Computed values

- SrGa3CmO7 (Cmm2): r²SCAN average QTAIM charge of Sr 1.66 e, average QTAIM charge of Ga 1.89 e, average QTAIM charge on Cm 2.20 e, average QTAIM charge of O -1.36 e
- Cu4InAl (F-43m): r²SCAN average QTAIM charge of Cu -0.33 e, average QTAIM charge of In 0.32 e, average QTAIM charge of Al 0.99 e
- GeI2 (P63mc): r2SCAN+rVV10 average QTAIM charge of Ge 0.75 e, average QTAIM charge of I -0.37 e
- NiRh6Pd (C2/m): r²SCAN average QTAIM charge of Ni 0.27 e, average QTAIM charge of Rh -0.03 e, average QTAIM charge of Pd -0.09 e
- Ca3NiPd8 (R-3m): r²SCAN average QTAIM charge of Ca 1.40 e, average QTAIM charge of Ni -0.08 e, average QTAIM charge of Pd -0.51 e
- C13H15N3O3 (Cc): r2SCAN+rVV10 average QTAIM charge of C 0.37 e, average QTAIM charge of H 0.19 e, average QTAIM charge of O -1.25 e, average QTAIM charge of N -1.33 e
- RbLiHgS2 (I-4m2): r2SCAN+rVV10 average QTAIM charge of Rb 0.83 e, average QTAIM charge of Li 0.89 e, average QTAIM charge of Hg 0.36 e, average QTAIM charge of S -1.04 e
- Sr3Ca2Bi4 (P21/c): r2SCAN+rVV10 average QTAIM charge of Sr 1.37 e, average QTAIM charge of Ca 1.37 e, average QTAIM charge of Bi -1.71 e